Calculations on Ca on Si's site in NiSi [Pnma] with r²SCAN yield a net Bader charge of calcium of 1.22 e, a Ca site moment, m(Ca) of 0 μB, a defect relaxation volume of 12.2 Å^3, a minimum Ca-Ni distance of 2.50 angstrom and a minimum Ca-Si distance of 2.83 angstrom.
With r²SCAN, we obtain for calcium interstitial in amorphous La2Si2O7 (for q = +2, averaged over cells with only the lowest-energy site of each counted) (remark: a learned potential made the glass) a Ca Bader charge of 1.64 e and a total magnetisation of 0.0 μB.
Calculations on Ca migration by the vacancy mechanism in MoN [Pnma] (on Mo's site, paired with a vacancy of Mo, axes b < c < a) with r²SCAN (remark: a structure wasn't relaxed in its final electronic state) yield a Bader charge of Ca in the lowest-energy configuration of 1.37 e, a Ca magnetic moment in the lowest-energy configuration of 0 μB, a ground-state relaxation volume of 1.2 Å^3, a shortest Ca-N distance in the lowest-energy state of 2.23 angstrom and a shortest Ca-Mo distance in the lowest-energy state of 2.83 angstrom.
Calculations on Ca on Y's site next to a vacancy of O in cubic Y2O3 [Ia-3] (charge +1, on the Y site with 6 O at 2.28 Å, atom: Ca with 5 O at 2.22 to 2.34 Å, part of the defect) with r²SCAN yield a ground-state q_Bader(Ca) of 1.54 e.